First-principles data

According to r²SCAN with HSE06 band edges, a F dopant on a S site in orthorhombic IrSSb (#61) (in the growth that favours it most) (remark: further charges may be stable) has a formation energy (charge +1, Fermi level at VBM) of 0.66 eV and a formation energy (charge 0, Fermi level at VBM) of 1.97 eV.

According to r²SCAN+U+rVV10, tetragonal Cl10K4OW2(114) surface (#139) (terminated by OCl2 (out of OCl4), with Cl beneath and, on the other side, terminated by 2 Cl (out of OCl4), with Cl, WCl2, 4 K, WCl2, Cl and OCl4 beneath) has an averaged surface energy E_surf of 0.27 J/m² and an average isotropic surface stress (positive = tensile) of 0.1 N/m.

According to r²SCAN+rVV10, monoclinic I3Pr3Ru(10-1) surface (#11) (terminated by 2 I, with 2 Pr beneath) has a direction-averaged surface stress (tensile positive) of 0.0 N/m.

According to r²SCAN with HSE06 band edges, a Cl dopant on a S site in tetragonal Al2BiS4 (#126) (in the growth that favours it most) (remark: further charges may be stable) has a formation energy with the Fermi level at midgap of 0.72 eV.